First-principles data

| compound | method | energy per unit interface area [J m⁻²] |
|---|---|---|
| Nb3Os/AlSb(001) Schottky junction | r²SCAN | 0.73 |
| PtSn2/6H-SiC(0001) Schottky junction | r²SCAN | 1.52 |
| NiSb/GaN(000-1) Schottky junction | r²SCAN | 1.53 |
| Ta2Se/InP(110) Schottky junction | r²SCAN | 0.36 |
| VAu2/AlGaN2(0001) Schottky junction | r²SCAN | 1.01 |
| Ti2AlN/GaN(000-1) Schottky junction | r²SCAN | -1.56 |
| Ru/BAs(110) Schottky junction | r²SCAN | 1.45 |
| Nb3Rh on GaAs(110) | r²SCAN | 0.69 |
| BaSi6/Si(100) Schottky junction, with interfacial Al | r²SCAN | 0.26 |
| NbPtSi on 4H-SiC(000-1) | r²SCAN | 1.92 |
| VCoSi on GaP(001) | r²SCAN | 1.33 |
| HfIr3/ZnO(0001) Schottky junction | r²SCAN | -0.11 |
| Re2P on SiGe(110) | r²SCAN | 1.23 |
| Ru2B3/6H-SiC(0001) Schottky junction | r²SCAN | 1.05 |
| Hf5Si3/Si(111) Schottky junction, with interfacial B | r²SCAN | 0.56 |
| ZrPt3/Ge(100) Schottky junction | r²SCAN | 0.63 |